bare β-Si3N4(0001), reaction SiCl3* → SiCl2* + Cl* (further dissociation; following Si2Cl6 → SiCl3* + SiCl3*; the grafted Si is bonded to one N of the surface; SiCl3 = trichlorosilyl), 1.50 nm² cell
functional: r²SCAN+rVV10
remark: the starting surface has a lower form
ΔE<sub>ZPE</sub> of activation: -0.02 eV

OH-terminated α-cristobalite SiO<sub>2</sub>(101), 4.9 single SiOH/nm², reaction O-SiHMe(OEt)* + O3 → O-SiH(OEt)(OOOMe)* (oxidant's insertion; following O-H* + SiHMe(OEt)2 → O-SiHMe(OEt)* + EtOH; the grafted Si is bonded to one O of the surface), 1.63 nm² cell
functional: r²SCAN+rVV10
ZPE contribution to the surface reaction barrier E<sub>a</sub>, referenced to the adsorbed reactant: -0.01 eV
change in the transition-state energy on including ZPE, versus separated reactants: 0.01 eV
zero-point energy correction to the adsorption energy before reaction: 0.02 eV
zero-point vibrational energy (ZPVE) correction to the reaction energy of the product relative to the separated reactants: 0.16 eV